First-principles data

## rock-salt ZrC (space group Fm-3m)
r²SCAN results
⟨V_Bader⟩(Zr): 11.5 Å³
⟨V_Bader⟩(C): 14.6 Å³

## triclinic Ag2CoPdF6 (space group P-1)
r2SCAN+U results
splitting between the top valence band and the next same-spin band: 0.00 eV

## triclinic C24H22FeN4O2 (space group P-1)
r2SCAN+rVV10 results
N 2p orbital occupancy per atom: 3.6
mean energy of the filled nitrogen 2p states measured from the valence band edge: -4.93 eV
H 1s orbital occupancy per atom: 0.7
mean energy of the filled hydrogen 1s states measured from the valence band edge: -6.70 eV
Fe 3d orbital occupancy per atom: 6.7
mean energy of the filled iron 3d states measured from the valence band edge: -0.63 eV

## C24H16Cd2N18 (space group P-1)
r2SCAN+rVV10 results
conduction-band effective mass: 4.80 m₀